Simulation summary

Within PET-OMat-S (machine-learned potential), rhombohedral Ga2ZnCuZr4 in R-3m is found to have an elastic constant C44 of 18.78 GPa, a Poisson's ratio (Hill average) of 0.427, a longitudinal speed of sound in a polycrystal of 4.289 km/s, a transverse speed of sound in a polycrystal of 1.528 km/s and an elastic Debye temperature of 195.4 K.
Within r2SCAN, YSc2ZnN in P4/mmm is found to have a formation energy of -1.04 eV/atom.
orthorhombic RhCr in Pmma (+5.4% [010]/[001] shear strain) was studied in PBEsol, where its calculated band gap equals 0.00 eV.
Ca3Al2S5Se in R3 was studied in r²SCANh, where its calculated smallest direct gap equals 3.190 eV.
Within MACE-MPA-0 (machine-learned potential), orthorhombic ZnMgCd4Se4Te2 in Pmm2 (pressurized to 3 GPa) is found to have a volume of 28.8 Å³/atom.
trigonal V2SnHf2Se10 in P-3m1 was studied in LDA, where its elastic constant C13 equals 16.10 GPa, its elastic constant C33 equals 56.20 GPa, its elastic constant C44 equals 15.17 GPa, its largest spin moment on one atom equals 1.114 μB, its magnetocrystalline anisotropy (positive for an easy axis) equals -0.016 meV/atom and its magnetocrystalline anisotropy per volume (positive for an easy axis) equals -0.117 MJ/m³.
Within HSE06, tetragonal NbHf2AlO8 in I-4m2 is found to have a calculated smallest direct gap of 4.153 eV and a hole mass (harmonic mean over directions) of 2.085 m_e.
Within PBEsol+DMFT, Mg8TiSi3O16 in Pm is found to have a largest lasting moment of a d shell in the paramagnet of 0.000 μB and a largest instantaneous moment of a d shell of 1.224 μB.
NaBaAgTiS4 in I-4 was studied in SCAN+rVV10, where its hole mass (harmonic mean over directions) equals 0.744 m_e.
orthorhombic Cu2PtCo3 in Amm2 was studied in EAM (force field), where its lowest optical phonon at the zone centre (negative if imaginary) equals 126.4 cm⁻¹.
orthorhombic Nb7C2N5 in Immm (Immm ordering, 48% unlike pairs) was studied in MACE-MPA-0 (machine-learned potential) (remark: without LO-TO splitting), where its highest zone-center phonon equals 612 cm-1.
rhombohedral YRbO2 in R-3m (+1.12% [11-20]/[1-100] shear strain) was studied in GLLB-SC, where its calculated smallest direct gap equals 7.412 eV.